Calculated properties

Within DFT (PBEsol), Ti2Ag2CoCuAl2 (space group P-4m2) is found to have an average volume per atom of 14.4 A^3/atom.

trigonal ZrTaS₂Te₂ (space group No. 156) was studied in r2SCAN meta-GGA, where its DOS within ~0.2 eV of EF equals 0.546 states/eV per atom.

Within HSE06+D3, triclinic Al₂InGaSe₂S₂ (space group No. 1) is found to have a total energy with respect to the Cm configuration with 0% unlike-atom pairs of -7.385 meV per atom.

Within DFT (PBEsol), cubic Cs₂UI₆ (space group No. 225) is found to have a maximum local spin moment of 2.048 Bohr magnetons.

Within HSE06 hybrid DFT, tetragonal Ti₃Pt₄Bi₄ (space group No. 121) ((100) in-plane biaxial strain of -1%) is found to have an average volume per atom of 22.3 A^3/atom.

Within rMS-RPBEl, rhombohedral Zr₂IrRu₃ (space group No. 166) ((0001) in-plane biaxial strain of -0.75%) is found to have an average volume per atom of 16.3 A^3/atom.

Within DFT (PBEsol), Na4CdZnSn2 (space group C2/m) is found to have an average distance from the Na site to its 15 nearest neighbors of 3.573 Å.

trigonal CaSnTeO₆ (space group No. 149) (under uniaxial strain of +2% in the [11̄00] direction) was studied in DFT (PBEsol), where its harmonic average of the effective mass of holes over crystal directions equals 3.392 m₀, its strain energy equals 2.703 meV per atom and its uniaxial tensile stress (negative in compression) equals 3.363 GPa.